{"compound": "H-covered, 2×2-reconstructed InP(001) surface", "system": "neutral Be atom on In's site, one hydrogen bonded to each dimer, in-plane cell area 1.39 nm²", "method": "r2SCAN+rVV10", "remark": "a carrier lies partly on the slab's underside", "mean Be–host bond distance with Be in the 2nd atomic layer [Å]": 2.24, "mean length of the Be atom's bonds to the host (in the fourth atomic layer) [Å]": 2.21, "d_avg of the Be–host bonds with Be in atomic layer 6 [Å]": 2.25, "mean length of the Be atom's bonds to the host (in the eighth atomic layer) [Å]": 2.24, "mean length of the Be atom's bonds to the host (in the tenth atomic layer) [Å]": 2.25}
{"compound": "clean GaN(0001)-(2×2) surface with Ga adatoms", "system": "neutral Be atom on Ga's site, lateral cell area of 1.05 nm²", "method": "r2SCAN+rVV10", "remark": "includes a rearrangement of the surface; the polar slab has an unscreened field", "mean length of the Be atom's bonds to the host (in the top atomic layer (a site that bears an adatom)) [Å]": 1.70}